Computed values

Task: estimate the r²SCAN result for Ba1 O9 Si3 Zr1 (space group P6̄c2) (T/K = 600).
Answer: lattice thermal conductivity along the a axis 1.4 W m⁻¹ K⁻¹, LTC along the b-axis 1.4 W m⁻¹ K⁻¹ and κ_ph ∥ c 2.1 W m⁻¹ K⁻¹